{"formula": "cubic ordered Cs0.75Rb0.25Cl", "sg": "Im-3m, cubic", "xc": "PBE", "remark": "doubtful: it includes the strain energy of another functional's geometry", "energy of mixing from RbCl and CsCl in the Pm-3m structure [meV/atom]": 5.929}